formula; space group; case; theory; result
Ru1 Si1 Y1; Pnma; -; r²SCAN; net magnetic moment 0.00 μB per atom
HfZrN2; R-3m; no spin; r²SCAN; volume 11.8 Å³ per atom
Cd1 S1 Se1 Zn1; I2_12_12_1; -; r2SCAN+rVV10; bulk modulus 66 GPa
Ba1 Ir2 P4(100); I4/mmm; -; r²SCAN; work function 3.78 eV